Computed values

RuO$_3$* → RuO$_2$* + O* on Ru(0001) precovered with 15.7 Si/nm², cell cross-section 1.02 nm^2 by r2SCAN+rVV10//rev-vdW-DF2 (remark: the same calculation in rev-vdW-DF2 missed its lab check on clean surfaces' barriers; the surface itself rearranges; an adsorbed state may be short-lived; the barrier may be far too high, as the path may not begin at the reactant's lowest pose; the layer is metastable; only an estimate, as no saddle converged) → activation barrier from the adsorbed reactant 0.53 eV
the reaction BN* → B* + N* on Ir(111) by optB88-vdW//rev-vdW-DF2 (remark: the same calculation in rev-vdW-DF2 missed its lab check) → activation barrier from the adsorbed reactant 1.06 eV
surface reaction CH$_2$N_ads → HCN_ads + H_ads on CoAl(110), Al/Co termination by optB88-vdW//rev-vdW-DF2 (remark: the same calculation in rev-vdW-DF2 missed its lab check) → activation barrier from the adsorbed reactant 0.97 eV
SiI$_4$(a) → SiI$_3$(a) + I(a) on the Si-terminated (10$\bar{1}$2) face of NbSi$_2$ by RPBE//rev-vdW-DF2 (remark: it probably has a faster way to split; the reactant is unbound in this method, so this means little) → activation barrier from the adsorbed reactant 0.21 eV
H$_2$O$_2$* → 2 OH* on Cu(111) by rev-vdW-DF2 (remark: this method missed its lab check) → activation barrier from the adsorbed reactant 0.08 eV, energy of the transition state relative to the gas-phase reactant -0.30 eV
the reaction CH2* → CH* + H* on Si-terminated Mo5Si3(110) by r2SCAN+rVV10//rev-vdW-DF2 (remark: the same calculation in rev-vdW-DF2 missed its lab check) → activation barrier from the adsorbed reactant 0.61 eV
the reaction COOH* → CO* + OH* on Ni/Si-terminated NiSi(010) (axes b < a < c) by optB88-vdW//rev-vdW-DF2 (remark: the same calculation in rev-vdW-DF2 missed its lab check; the saddle is mainly another motion than the bond's breaking) → activation barrier from the adsorbed reactant 0.60 eV
the reaction Ti(NH2)F* → Ti(NH2)* + F* on N/Ti-terminated TiN(100) by r2SCAN+rVV10//rev-vdW-DF2 (remark: the same calculation in rev-vdW-DF2 missed its lab check) → activation barrier from the adsorbed reactant 2.05 eV
reaction ZrCl3* → ZrCl2* + Cl* on Si-terminated ZrSi2(021) (axes c < a < b) by optB88-vdW//rev-vdW-DF2 (remark: the same calculation in rev-vdW-DF2 missed its lab check) → activation barrier from the adsorbed reactant 0.94 eV
surface reaction Al(CH$_2$CHCH$_2$)I_ads → Al(CH$_2$CHCH$_2$)_ads + I_ads on IrAl(110), Al/Ir termination by RPBE//rev-vdW-DF2 (remark: DFT didn't follow the whole path) → activation barrier from the adsorbed reactant 0.48 eV
CN* → C* + N* on O-precovered Mo(110) (10.7 O atoms/nm²), cell cross-section 1.12 nm^2 by optB88-vdW//rev-vdW-DF2 (remark: the same calculation in rev-vdW-DF2 missed its lab check on clean surfaces' barriers; the layer has a lower arrangement that the search missed; the barrier may be far too high, as the path may not begin at the reactant's lowest pose; the surface itself rearranges; the layer rearranges into a higher form than its reference, and a lower one may exist) → activation barrier from the adsorbed reactant 1.48 eV, energy of the transition state less that on the clean surface, both relative to the gas 0.91 eV
scission of AlH(CH$_3$)$_2$I* into AlH(CH$_3$)$_2$* and I* on γ-TiAl(110) terminated by Al by r2SCAN+rVV10//rev-vdW-DF2 (remark: the same calculation in rev-vdW-DF2 missed its lab check; an adsorbate has partly split; only an estimate, as no saddle converged; the slab's lower magnetic state isn't used) → activation barrier from the adsorbed reactant 0.24 eV
the reaction Al(CH3)F* → Al(CH3)* + F* on Al/Ni-terminated NiAl(110) by rev-vdW-DF2 (remark: this method missed its lab check; the top lies below the separated reactants or products) → activation barrier from the adsorbed reactant 0.71 eV
dissociation of adsorbed CH$_3$CHNC(CH$_3$)NC(CH$_2$)CH$_3$ into adsorbed CH$_3$C(CH$_2$)NC(CH$_3$)NCCH$_3$ and an adsorbed H atom on Ni-terminated δ-Ni$_2$Si(100) (axes b < a < c) by RPBE//rev-vdW-DF2 → activation barrier from the adsorbed reactant 0.96 eV, energy of the transition state relative to the gas-phase reactant -0.02 eV
the reaction Pt(CH3)2(cod)* → Pt(CH2)(CH3)(cod)* + H* on Si-terminated PtSi(011) (axes b < a < c), cod: 1,5-cyclooctadiene by optB88-vdW//rev-vdW-DF2 (remark: the same calculation in rev-vdW-DF2 missed its lab check; it probably has a faster way to split) → activation barrier from the adsorbed reactant 1.25 eV, energy of the transition state relative to the gas-phase reactant -0.88 eV
O$_2$* dissociation to 2 O* on Cp/Rh(111) at 1.9 Cp/nm², cell cross-section 1.57 nm^2 by r2SCAN+rVV10//rev-vdW-DF2 (remark: the same calculation in rev-vdW-DF2 missed its lab check on clean surfaces' barriers; the slab's lower magnetic state isn't used) → activation barrier from the adsorbed reactant 0.14 eV, reverse activation barrier from the separately adsorbed products 2.85 eV
H loss from SiH$_4$* to form SiH$_3$* and H* on the Si-terminated (112) facet of tetragonal-phase MoSi$_2$ already carrying 16.9 Si adatoms per nm², cell cross-section 1.24 nm^2 by r2SCAN+rVV10//rev-vdW-DF2 (remark: the same calculation in rev-vdW-DF2 missed its lab check on clean surfaces' barriers; the surface itself rearranges; the layer rearranges into a lower form than its reference; the layer has a lower arrangement that the search missed; counts from the reactant's rearranged layer) → activation barrier from the adsorbed reactant 0.45 eV, reverse activation barrier from the separately adsorbed products 1.98 eV
AlHCl$_2$* → AlHCl* + Cl* on the Al-terminated θ-CuAl$_2$(001) surface by optB88-vdW//rev-vdW-DF2 (remark: the same calculation in rev-vdW-DF2 missed its lab check) → activation barrier from the adsorbed reactant 0.22 eV, energy of the transition state relative to the gas-phase reactant -1.54 eV
reaction Ta(N(CH3)2)2N* → Ta(N(CH3)2)N* + N(CH3)2* on N-terminated ε-TaN(10-11) by RPBE//rev-vdW-DF2 → activation barrier from the adsorbed reactant 0.97 eV
step Al(acac)I_ads → Al(acac)_ads + I_ads on the Al/Rh-terminated RhAl(110) slab, acac: acetylacetonate by rev-vdW-DF2 (remark: this method missed its lab check; a pose with a barely broken bond is lower; an earlier saddle may be higher; the top lies below the separated reactants or products) → activation barrier from the adsorbed reactant -0.08 eV
Co/Si-terminated CoSi(100): SiH$_3$OC(CH$_3$)(CHC(CH$_3$)(O))* -> acac* + SiH$_3$*, acac: acetylacetonate by optB88-vdW//rev-vdW-DF2 (remark: the same calculation in rev-vdW-DF2 missed its lab check; a lower, chelated state may have been missed; it probably has a faster way to split) → activation barrier from the adsorbed reactant 1.15 eV
reaction Co(CH3NC(CH3)NCH2)(Me-amd)* → Co(Me-amd)* + CH3NC(CH3)NCH2* on Co(0001), Me-amd: N,N'-dimethylacetamidinate by RPBE//rev-vdW-DF2 → activation barrier from the adsorbed reactant 0.72 eV
the reaction Si2H6* → SiH3SiH2* + H* on Si-terminated Mo3Si(110) by r2SCAN+rVV10//rev-vdW-DF2 (remark: the same calculation in rev-vdW-DF2 missed its lab check; an adsorbate has partly split; the barrier may be too low, as DFT didn't follow the whole path) → activation barrier from the adsorbed reactant 0.40 eV
C$_2$H$_4$* → 2 CH$_2$* on Pt(111) by RPBE//rev-vdW-DF2 → activation barrier from the adsorbed reactant 2.12 eV, energy of the transition state relative to the gas-phase reactant 1.40 eV
surface reaction N(CH$_3$)$_2$_ads → CH$_3$NCH$_2$_ads + H_ads on Al$_3$Sc(111), Al/Sc termination by optB88-vdW//rev-vdW-DF2 (remark: the same calculation in rev-vdW-DF2 missed its lab check) → activation barrier from the adsorbed reactant 0.81 eV
bond scission of adsorbed Ti(C$_2$H$_5$)(CH$_3$)Cl$_2$ that gives Ti(CH$_3$)Cl$_2$* and C$_2$H$_5$* on the Al-terminated (110) surface of Al$_3$Ti by rev-vdW-DF2 (remark: this method missed its lab check) → activation barrier from the adsorbed reactant 0.60 eV
the reaction CH3NH2* → CH3NH* + H* on Ni(111) by r2SCAN+rVV10//rev-vdW-DF2 (remark: the same calculation in rev-vdW-DF2 missed its lab check) → activation barrier from the adsorbed reactant 1.26 eV, energy of the transition state relative to the gas-phase reactant 0.02 eV
elementary step SiF$_2$CH$_3$* → SiFCH$_3$* + F* on the Si-terminated (011) surface of MnP-type RhSi (axes b < a < c) by rev-vdW-DF2 (remark: this method missed its lab check; the saddle has no imaginary mode on a rigid slab) → activation barrier from the adsorbed reactant 0.02 eV